Calculated properties

When the ordered SnSb0.5As1.5(110) surface (space group #139) is calculated with r2SCAN+rVV10, the WF is 4.29 eV.

When RbTlMn3Te4 (space group #55) is calculated with r2SCAN+rVV10, the atomic volume is 31.7 Å^3/atom.

We ran r2SCAN meta-GGA on Nb2WRe (space group #225) and found that its mass per unit volume is 13.98 g/cm3, its signed distance to the hull of all other phases (positive above) is 20 meV/atom, its E_coh per atom is 7.25 eV/atom and its D(E_F) is 0.46 per eV per atom.

When BeGaNS (space group #160) is calculated with HSE06 hybrid DFT, the electron complexity factor (HSE06) is 1.1, the HSE06 electron effective mass along the lightest direction is 0.27 m₀, the HSE06 electron effective mass along the heaviest direction is 1.84 m₀, the smallest HSE06-calculated vertical energy difference between the electron band and the next band near the CB edge is 1.29 eV, the assured electron Fermi-surface complexity factor N_v*K* at the HSE06 level is 1.1 and the assured electron DOS mass m_de calculated with the HSE06 hybrid functional is 0.40 m₀.

When CuBe2BS4 (space group #31) is calculated with GGA-PBEsol, the bulk modulus B_0 is 110 GPa.

When tungsten(IV) oxide (WO2) (space group #225) is calculated with r2SCAN+U, the bulk modulus B_0 is 306 GPa.

When NaNi2O4 (space group #11) is calculated with r2SCAN+U, the mass per unit volume is 4.42 g/cm3 and the signed distance to the hull of all other phases (positive above) is -10 meV/atom.

When AcMg2Al2 (space group #139) is calculated with GGA-PBEsol, the mass per unit volume is 4.40 g/cm3, the signed distance to the hull of all other phases (positive above) is -5 meV/atom and the D(E_F) is 0.35 per eV per atom.